Task: estimate the r²SCAN result for F at the Ta-terminated Cu(111)/B1-TaN(111) coincidence interface (most stable site, one solute atom per 0.72 nm², matched at 13:9 surface cells, rotated by 13.9°, TaN strained by -2.3% and -2.3%) (remark: an idealized interface, with no sites tried inside the TaN; the partner has distorted).
Answer: shortest F-Ta distance from the solute 2.12 Å, shortest F-Cu distance from the solute 2.26 Å, shortest F-N distance from the solute 2.48 Å, atoms-in-molecules (AIM) charge of the F solute atom -0.83 e and site volume of the F solute from Voronoi tessellation 10.7 Å3